DFT results

PBEsol predicts that P on the O site (PO) (2-fold site) in ordered Rb₁.₅Na₀.₅WO₄ (P3̄m1) (substituted fraction x = 1/16) has a net spin magnetization integrated over the cell of 1 μB and a largest single-site spin moment (m_max) of 0.409 μB.

r2SCAN gives the (101̄0) surface plane of Mg₃La₃Ir₂Au (P6̄2m) (slab thickness = 13.1 Å) a D(E) averaged from about 0.2 eV below to about 0.2 eV above E_F of 0.603 states/eV per atom.

PBEsol predicts that Pt₄PdCu₄ (I4/mmm) has an atomic volume of 13.5 A^3/atom.

HSE06 predicts that Ta on the Nb site (TaNb) in HfNb₂C₃ (P3̄m1) (substituted fraction x = 1/8) has a D(E) averaged from about 0.4 eV below to about 0.4 eV above E_F of 0.240 states/eV per atom.

HSE06 predicts that ordered ZnS₀.₂Te₀.₈ (Imm2) has an atomic volume of 27.0 A^3/atom.

rVV10 predicts that a sheet of V₃Te₂ (I4/mmm) (3-layer-thick film) has a D(E) averaged from about 0.2 eV below to about 0.2 eV above E_F of 0.780 states/eV per atom.

MACE-MPA-0 (machine-learned potential) predicts that the (100) surface plane of Y₂Mo₂Ge₂C (C2/m) (slab thickness = 9.2 Å) has a surface energy per unit area of 2.34 J/m².

PBEsol gives the (100) surface plane of tetragonal Rh₂CoSb (slab thickness = 7.9 Å) a D(E) averaged from about 0.2 eV below to about 0.2 eV above E_F of 1.260 states/eV per atom, a near-E_F spin polarization of -43.57 % and a largest single-site spin moment (m_max) of 1.754 μB.